Computed values

formula  symmetry  case  method  remark  result
Fe4CoBi4  I4/m  -  DFT-r2SCAN  -  mass density 9.976 g/cm³; mean nearest-neighbor separation 2.601 angstrom; a-axis lattice constant 9.678 angstrom; length of lattice vector c 3.975 angstrom; mean distance d_avg of the 6 nearest atoms from the Bi site 2.852 angstrom
tetragonal HgMnSeTe  P-4m2  -  DFT-r2SCAN  not the ground state  mass density 6.299 g/cm³; mean nearest-neighbor separation 2.664 angstrom; a-axis lattice constant 4.450 angstrom; length of lattice vector c 12.30 angstrom; mean distance d_avg of the 4 nearest atoms from the Mn site 2.649 angstrom
XA-type Fe2CoSi  -  under biaxial strain of +2% in the (001) plane  DFT-PBEsol  -  mass density 7.678 g/cm³; mean nearest-neighbor separation 2.409 angstrom; d_min(Co–first shell) 2.409 angstrom; longest Co–X distance (X = first-shell neighbor) 2.409 angstrom; strain perpendicular to the (001) plane -2.419 %
tetragonal Sc4GaN5  I4/m  -  DFT-r2SCAN  -  mass density 4.771 g/cm³; mean nearest-neighbor separation 2.211 angstrom; a-axis lattice constant 7.046 angstrom; length of lattice vector c 4.481 angstrom; mean distance d_avg of the 6 nearest atoms from the Ga site 2.218 angstrom
tetragonal SnSi3  P-4m2  -  DFT-r2SCAN  -  mass density 3.598 g/cm³; mean nearest-neighbor separation 2.457 angstrom; a-axis lattice constant 4.036 angstrom; length of lattice vector c 11.50 angstrom; mean distance d_avg of the 4 nearest atoms from the Sn site 2.558 angstrom
trigonal Sr3NiSb2O9  P-3m1  -  DFT-HSE06  -  mass density 6.175 g/cm³; mean nearest-neighbor separation 2.120 angstrom; a-axis lattice constant 5.629 angstrom; length of lattice vector c 6.950 angstrom; mean distance d_avg of the 6 nearest atoms from the Ni site 2.046 angstrom
rhombohedral WAu4  R-3m  -  DFT-r2SCAN  -  mass density 18.89 g/cm³; mean nearest-neighbor separation 2.847 angstrom; a-axis lattice constant 2.870 angstrom; length of lattice vector c 35.91 angstrom; mean distance d_avg of the 12 nearest atoms from the Au site 2.901 angstrom
Li2TeF6  P-31c  -  DFT-HSE06  -  mass density 3.892 g/cm³; mean nearest-neighbor separation 2.055 angstrom; a-axis lattice constant 5.277 angstrom; length of lattice vector c 9.038 angstrom